DFT results

- c-BN, complex formed by C at the N position and Mg at the B position, charge -1, C3v symmetry, atom: the defect's C, with 3 B and 1 Mg as neighbours: PBEsol at r2SCAN's lattice highest single-atom vibrational wavenumber with all other atoms frozen 990 cm⁻¹
- orthorhombic Hf1 O2 (Pca2_1), complex formed by Si at the Hf position and Ta at the Hf position, charge -1, C1 symmetry, atom: the defect's Si, with 3 O as neighbours: RPBE at r2SCAN's lattice highest single-atom vibrational wavenumber with all other atoms frozen 413 cm⁻¹
- rhombohedral LaAlO3 (R-3c), N on O's site next to N on O's site, charge 0, C1 symmetry, atom: one of the defect's two N, with 1 N, 2 Al and 4 La as neighbours: r2SCAN meta-GGA highest single-atom vibrational wavenumber with all other atoms frozen 678 cm⁻¹, Einstein wavenumber along the intermediate principal axis (all other atoms fixed) 453 cm⁻¹, single-atom vibrational frequency in the softest direction with all other atoms frozen 412 cm⁻¹
- zinc-blende GaSb (F-43m), complex formed by a Ga vacancy and a H interstitial defect, charge -2, C3v symmetry, atom: the defect's H, with 1 Sb as neighbours: r2SCAN meta-GGA highest single-atom vibrational wavenumber with all other atoms frozen 1906 cm⁻¹, Einstein wavenumber along the intermediate principal axis (all other atoms fixed) 382 cm⁻¹, single-atom vibrational frequency in the softest direction with all other atoms frozen 377 cm⁻¹